Calculated properties

When the reaction HfI3(g) → HfI2(g) + I(g) is calculated with r²SCAN-D4//ωB97X-D3(BJ) (remark: not checked against measurements; includes a large, rough spin-orbit shift), the bond dissociation energy at 0 K is 3.89 eV.
When the reaction SiHBr(g) → SiH(g) + Br(g) is calculated with r²SCAN-D4//ωB97X-D3(BJ) (remark: not checked against measurements), the bond dissociation energy at 0 K is 3.78 eV.
We ran CCSD(T)//ωB97X-D3(BJ) on vapor-phase C(OH)2 splitting into neutral C(OH) and OH fragments (remark: not checked against measurements) and found that its bond dissociation energy at 0 K is 4.64 eV.
When the gas-phase dissociation SiMe(CF3) → SiMe + CF3 is calculated with CCSD(T)//ωB97X-D3(BJ) (remark: not checked against measurements), the bond dissociation energy at 0 K is 3.16 eV.
We ran B2GP-PLYP-D3(BJ)//ωB97X-D3(BJ) on the gas-phase dissociation SeCl(NMe2) → Se(NMe2) + Cl (remark: not checked against measurements) and found that its bond dissociation energy at 0 K is 2.48 eV.
We ran B2GP-PLYP-D3(BJ)//ωB97X-D3(BJ) on the gas-phase dissociation ZrCpF2 → ZrCpF + F (remark: not checked against measurements) and found that its bond dissociation energy at 0 K is 6.68 eV.
We ran B2GP-PLYP-D3(BJ)//ωB97X-D3(BJ) on the gas-phase dissociation BMe2(OAc) → BMe(OAc) + CH3 (remark: not checked against measurements) and found that its bond dissociation energy at 0 K is 3.42 eV.
We ran CCSD(T)//ωB97X-D3(BJ) on the gas-phase dissociation AuCl(NH3) → AuCl + NH3 (remark: not checked against measurements) and found that its bond dissociation energy at 0 K is 2.00 eV.
We ran r²SCAN-D4//ωB97X-D3(BJ) on the gas-phase dissociation GaCl2(OPh) → GaCl2 + OPh (remark: not checked against measurements) and found that its bond dissociation energy at 0 K is 2.71 eV.
When the reaction COF2(g) → CF2(g) + O(g) is calculated with ωB97M-V//ωB97X-D3(BJ) (remark: not checked against measurements), the bond dissociation energy at 0 K is 6.74 eV.
We ran B2GP-PLYP-D3(BJ)//ωB97X-D3(BJ) on the gas-phase dissociation SiMe3(OPh) → SiMe2(OPh) + CH3 (remark: not checked against measurements) and found that its bond dissociation energy at 0 K is 3.91 eV.
We ran B2GP-PLYP-D3(BJ)//ωB97X-D3(BJ) on the gas-phase dissociation GaH2(NMe2) → GaH(NMe2) + H (remark: not checked against measurements) and found that its bond dissociation energy at 0 K is 3.42 eV.
We ran PBE0-D3(BJ)//ωB97X-D3(BJ) on the gas-phase dissociation Nb(NtBu)F3 → Nb(NtBu)F2 + F (remark: not checked against measurements) and found that its bond dissociation energy at 0 K is 6.07 eV.
When the gas-phase dissociation InMe2(SiH3) → InMe(SiH3) + CH3 is calculated with CCSD(T)//ωB97X-D3(BJ) (remark: not checked against measurements), the bond dissociation energy at 0 K is 2.68 eV.
We ran r²SCAN-D4//ωB97X-D3(BJ) on the gas-phase dissociation InMe2Br → InMe2 + Br (remark: not checked against measurements) and found that its bond dissociation energy at 0 K is 3.80 eV.
We ran PBE0-D3(BJ)//ωB97X-D3(BJ) on the gas-phase dissociation HfHCl3 → HfCl3 + H (remark: not checked against measurements) and found that its bond dissociation energy at 0 K is 3.13 eV.